Calculated properties

| Formula | Theory | Remark | Result |
|---|---|---|---|
| Pnnm In4Se3(010) on Pm-3m BaSnO3(100) | r²SCAN+rVV10 | - | work of separation 0.620 J/m²; shortest distance across the interface 2.24 Å; interface dipole 1.13 eV |
| La2GeI2 (0001) with a Zn (0001) overlayer | r²SCAN+rVV10 | this method failed a lab check: work of separation | work of separation 0.313 J/m² |